{"formula": "Cu3MnTe4", "sg": "P-43m, no. 215", "case": "neutral Cu vacancy defect, 32-atom cell", "xc": "DFT (PBEsol)", "density of states within about 0.4 eV of the Fermi level [states/eV per atom]": 0.549, "spin polarisation near the Fermi level [%]": 35.06, "net spin moment of the cell [μB]": 7.378, "largest spin moment on one atom [μB]": 2.907}
{"formula": "Ni2PuSi2", "sg": "I4/mmm, no. 139", "case": "neutral Pu on the Ni site, 40-atom cell", "xc": "DFT (PBEsol)", "density of states within about 0.4 eV of the Fermi level [states/eV per atom]": 1.648, "spin polarisation near the Fermi level [%]": 10.59, "net spin moment of the cell [μB]": 4.976, "largest spin moment on one atom [μB]": 4.728}
{"formula": "Ba2Ag4InSn3", "sg": "P-4m2", "xc": "DFT (r2SCAN)", "density of states within about 0.4 eV of the Fermi level [states/eV per atom]": 0.483}
{"formula": "Hf2Au8Zn", "sg": "Immm", "xc": "N12", "density of states within about 0.4 eV of the Fermi level [states/eV per atom]": 0.337}
{"formula": "B2Co8NiSi4", "sg": "I-42m, no. 121", "case": "neutral Co on the B site, 30-atom cell", "xc": "MS0", "density of states within about 0.4 eV of the Fermi level [states/eV per atom]": 0.327, "spin polarisation near the Fermi level [%]": 14.40, "net spin moment of the cell [μB]": 16.16, "largest spin moment on one atom [μB]": 1.698}
{"formula": "Al3CoCu", "sg": "R3m, no. 160", "case": "neutral Al vacancy defect (next to 3 Co), 35-atom cell", "xc": "DFT (r2SCAN)", "density of states within about 0.4 eV of the Fermi level [states/eV per atom]": 0.445, "spin polarisation near the Fermi level [%]": -21.34, "net spin moment of the cell [μB]": 11.66, "largest spin moment on one atom [μB]": 1.777}
{"formula": "CrIr3", "sg": "Pm-3m, no. 221", "xc": "MS-B86bl", "density of states within about 0.4 eV of the Fermi level [states/eV per atom]": 0.691, "spin polarisation near the Fermi level [%]": 32.14, "largest spin moment on one atom [μB]": 2.037}
{"formula": "CuPtTe4", "sg": "P2/m, no. 10", "case": "neutral Cu vacancy defect, 48-atom cell", "xc": "vdW-DF-C09", "density of states within about 0.4 eV of the Fermi level [states/eV per atom]": 0.497}